Calculated properties

Calculations on the tetragonal Mn2CoAl (110) surface (space group P4mm) (8.0 Å film) with BEEF-vdW (remark: doubtful: it includes the strain energy of another functional's geometry) yield a surface formation energy of 1.86 J/m^2. Calculations on a neutral Ge interstitial in Zr5TaGe4 (space group P4/m) (30-atom cell, from the pure elements) with AM05 (remark: doubtful: it includes the strain energy of another functional's geometry) yield an E_f of -0.20 eV. Calculations on the rhombohedral PtNi3 (10-10) surface (space group R-3m) (4.5 Å film) with HSE06 (remark: doubtful: it includes the strain energy of another functional's geometry) yield a surface formation energy of 1.79 J/m^2. With r2SCAN, we obtain for the orthorhombic CaRuGa2 (100) surface (space group Pnma) (7.3 Å film) a surface formation energy of 1.32 J/m^2. With PBEsol, we obtain for hexagonal CrNi5 (space group P-62m) a ΔH_f of 0.00 eV atom⁻¹. With PET-OMAD-S (machine-learned potential), we obtain for the point defect Au_Si[0] (3-fold site) in monoclinic Y2Au2Si3 (space group P21/m) (28-atom cell, from the pure elements) an E_f of -0.28 eV. Calculations on K5AuI4 (space group I4/mmm) with LDA (remark: doubtful: it includes the strain energy of another functional's geometry) yield a ΔH_f of -1.45 eV atom⁻¹. With HSEsol, we obtain for Fe3PtN (space group Pm-3m) a largest single-site spin moment (m_max) of 2.973 μ_B. With HSE06, we obtain for a neutral Au vacancy (site 2 of 3) in TaAu5 (space group P4/mmm) (24-atom cell, Au-rich) (remark: doubtful: it includes the strain energy of another functional's geometry) an E_f of 0.79 eV. With r²SCAN+rVV10+SOC, we obtain for the point defect V_Te[0] (site 3 of 6) in triclinic Cd4Hg3SeTe6 (space group P1) (28-atom cell, from the pure elements) (remark: doubtful: it includes the strain energy of another functional's geometry) an E_f of 2.04 eV. With MS-PBEl, we obtain for Mg3Cd5Si4 (space group P-43m) a density of states within about 0.4 eV of the Fermi energy of 0.141 states/eV per atom and an E_mix (ref. Mg2Si and Cd2Si, both Fm-3m) of -16.96 meV atom⁻¹. With HSE06, we obtain for the (10-10) surface of Ca2MgAg3 (space group P-3m1) (8.7 Å film) a vacuum work function of 3.19 eV.